DFT results

Formula & Symmetry & Theory & Result & lab value \\
\hline
MgAl$_3$O & P4/nmm & r2SCAN & ρ$_{calc}$ 2.94 g cm⁻³; formation energy with respect to competing phases 58 meV per atom; cohesive energy per atom 4.20 eV per atom; D(E$_F$) 0.24 per eV per atom & - \\
Mn7Ge2Sb16 & R-3 & r2SCAN & ρ$_{calc}$ 6.54 g cm⁻³; cohesive energy per atom 2.88 eV per atom; D(E$_F$) 0.223 per eV per atom & - \\
Mn$_{22}$RuB$_6$ & Cm & r2SCAN & ρ$_{calc}$ 6.96 g cm⁻³; formation energy with respect to competing phases 53 meV per atom; cohesive energy per atom 4.11 eV per atom; D(E$_F$) 0.44 per eV per atom & - \\
SmS & Fm-3m & PBEsol & ρ$_{calc}$ 6.94 g cm⁻³; D(E$_F$) 0.43 per eV per atom & density 5.64 g/cm³ (pycnometry) \\
SnN$_2$O$_6$ & P2$_1$/m & r²SCAN+rVV10 & ρ$_{calc}$ 3.27 g cm⁻³; formation energy with respect to competing phases 211 meV per atom; cohesive energy per atom 3.95 eV per atom & - \\
Mn$_4$CoSiB$_2$ & I4/mcm & r2SCAN & ρ$_{calc}$ 6.61 g cm⁻³; formation energy with respect to competing phases 34 meV per atom; cohesive energy per atom 4.73 eV per atom; D(E$_F$) 0.41 per eV per atom & - \\
La2Th3 & I4/mmm & r²SCAN+rVV10 & ρ$_{calc}$ 9.96 g cm⁻³; formation energy with respect to competing phases 46 meV per atom; cohesive energy per atom 5.46 eV per atom; D(E$_F$) 1.37 per eV per atom & - \\
triclinic Tl₂Sb₂TeSeS₂ & P1̄, no. 2 & vdW-DF-cx & ρ$_{calc}$ 6.63 g cm⁻³; formation energy with respect to competing phases 47 meV per atom & - \\